Calculated properties

At the r2SCAN+U level, orthorhombic PtFe2Ba4O10 (Cmce) shows a magnetisation μ_0M of 0.37 T.
According to r2SCAN+rVV10, monoclinic NiTa2Te6 (C2/m) has a G of 12.2 GPa, an elastic modulus (E) of 32.6 GPa, a Poisson's ratio ν of 0.33, a density ρ of 8.07 g/cm³, a bulk modulus of elasticity of 28.0 GPa and a universal anisotropy factor A_U of 12.
At the r2SCAN level, hexagonal Cu4Yb2As3 (P-62m) shows a reflectance at 450 nm of 46 %, a reflectance at 550 nm of 42 %, a reflectance at 633 nm of 37 % and a reflectance at 650 nm of 36 %.
According to r2SCAN, monoclinic Al2Ca3Ge4 (C2/m) has an average volume per atom of 23.2 Å^3/atom.
According to r2SCAN+rVV10 shifted to the HSE06 gap, tetragonal BaAtF (P4/nmm) has an ordinary-ray index of refraction at a wavelength of 589 nm of 2.07 and a c-axis refractive index at 589 nm of 2.05.
According to r2SCAN, the 193Ir Mössbauer effect in orthorhombic IrCoCuS4 (Imma) has an Ir isomer shift relative to Ir metal of -0.28 mm/s.
According to r2SCAN+rVV10, tetragonal PdHgRb2Br6 (I4/mmm) has an average volume per atom of 32.3 Å^3/atom.
According to r2SCAN, AgSb2F11 (I4/mcm) has a NN Sb–F separation of 1.86 Å and a NN Ag–F separation of 2.61 Å.
According to r2SCAN, monoclinic TeSe2 (C2/m) has a r2SCAN gap without SOC of 0.85 eV.
At the HSE06 level, Li4Y3AsS8 (R-3m) shows a theoretical electronic band gap of 2.62 eV.
At the r2SCAN level, orthorhombic NbTiB2 (Amm2) shows a principal EFG component V_zz at the Ti site of 1.46 ×10²¹ V/m², a Ti-site field-gradient asymmetry parameter of 0.55, a modulus of the titanium nuclear quadrupole coupling e²Qq/h of 8.72 MHz, a frequency of the uppermost Ti NQR line of 1.81 MHz, a principal EFG component V_zz at the Nb site of -3.99 ×10²¹ V/m² and a Nb-site field-gradient asymmetry parameter of 0.74.
At the r2SCAN level, cubic Fe4VNb (F-43m) shows an abs. cross section per particle volume (small sphere in water, 400–700 nm) of 12 μm²/μm³ and an abs. cross section per particle volume (small sphere in water, 700–1350 nm) of 3.4 μm²/μm³.